orthorhombic TmCoSi<sub>2</sub> (Cmcm) | r2SCAN, for the best-conducting or the mean polarisation (remark: above a zero of ε1 at 2.14 eV that is too damped to count) | lowest plasmon excitation energy (polarization-averaged or polarized along the best-conducting direction) 17.76 eV
orthorhombic Nd<sub>11</sub>Au<sub>4</sub>In<sub>9</sub> (Cmmm) | r2SCAN, for the best-conducting or the mean polarisation (remark: above a zero of ε1 at 0.82 eV that is too damped to count) | lowest plasmon excitation energy (polarization-averaged or polarized along the best-conducting direction) 12.37 eV
Ni8Pd3As4 (Fm-3m) | r2SCAN, for the best-conducting or the mean polarisation (remark: above a zero of ε1 at 2.70 eV that is too damped to count) | lowest plasmon excitation energy (polarization-averaged or polarized along the best-conducting direction) 19.80 eV
cubic Nb<sub>6</sub>RhPd (Pm-3) | r2SCAN, for the best-conducting or the mean polarisation (remark: above a zero of ε1 at 0.32 eV that is too damped to count) | lowest plasmon excitation energy (polarization-averaged or polarized along the best-conducting direction) 10.27 eV
monoclinic Ni<sub>5</sub>Ge<sub>3</sub> (C2/c), wavelength: 250, thickness: 10 | PBEsol, for the best-conducting or the mean polarisation (remark: above a zero of ε1 at 2.42 eV that is too damped to count) | lowest plasmon excitation energy (polarization-averaged or polarized along the best-conducting direction) 17.78 eV
orthorhombic La<sub>3</sub>Co<sub>2</sub>TlSn<sub>6</sub> (Cmmm) | r2SCAN+rVV10, for the best-conducting or the mean polarisation (remark: above a zero of ε1 at 1.01 eV that is too damped to count) | lowest plasmon excitation energy (polarization-averaged or polarized along the best-conducting direction) 13.13 eV
orthorhombic TaRhGe (Pnma) | r2SCAN, for the best-conducting or the mean polarisation (remark: above a zero of ε1 at 0.15 eV that is too damped to count) | lowest plasmon excitation energy (polarization-averaged or polarized along the best-conducting direction) 21.83 eV
orthorhombic VMo<sub>2</sub>Re (Immm) | r2SCAN, for the best-conducting or the mean polarisation (remark: above a zero of ε1 at 1.50 eV that is too damped to count) | lowest plasmon excitation energy (polarization-averaged or polarized along the best-conducting direction) 11.39 eV
orthorhombic FeIr<sub>5</sub>Al<sub>6</sub> (Cmmm), wavelength: 633, thickness: 10 | r2SCAN, for the best-conducting or the mean polarisation (remark: above a zero of ε1 at 1.12 eV that is too damped to count) | lowest plasmon excitation energy (polarization-averaged or polarized along the best-conducting direction) 23.97 eV
orthorhombic Pt<sub>3</sub>Pb<sub>2</sub>Te<sub>2</sub> (Pmmn) | r2SCAN, for the best-conducting or the mean polarisation (remark: above a zero of ε1 at 0.67 eV that is too damped to count) | lowest plasmon excitation energy (polarization-averaged or polarized along the best-conducting direction) 11.12 eV
tetragonal Mo<sub>9</sub>NiSi<sub>6</sub> (I-42m) | r2SCAN+rVV10, for the best-conducting or the mean polarisation (remark: above a zero of ε1 at 0.28 eV that is too damped to count) | lowest plasmon excitation energy (polarization-averaged or polarized along the best-conducting direction) 22.55 eV
Cr3SiB4 (Pmmm), wavelength: 633, thickness: 10 | PBEsol, for the best-conducting or the mean polarisation (remark: above a zero of ε1 at 0.65 eV that is too damped to count) | lowest plasmon excitation energy (polarization-averaged or polarized along the best-conducting direction) 12.78 eV
orthorhombic CaCuSn (Imm2) | r2SCAN, for the best-conducting or the mean polarisation (remark: above a zero of ε1 at 1.33 eV that is too damped to count) | lowest plasmon excitation energy (polarization-averaged or polarized along the best-conducting direction) 12.78 eV
tetragonal TaMnPd<sub>6</sub> (P4/mmm) | r2SCAN, for the best-conducting or the mean polarisation (remark: above a zero of ε1 at 0.69 eV that is too damped to count) | lowest plasmon excitation energy (polarization-averaged or polarized along the best-conducting direction) 9.01 eV
CsCl-type ScAl | r2SCAN+rVV10, for the best-conducting or the mean polarisation (remark: above a zero of ε1 at 0.62 eV that is too damped to count) | lowest plasmon excitation energy (polarization-averaged or polarized along the best-conducting direction) 14.60 eV
Sr2NiIr2 (Immm) | r2SCAN, for the best-conducting or the mean polarisation | lowest plasmon excitation energy (polarization-averaged or polarized along the best-conducting direction) 9.20 eV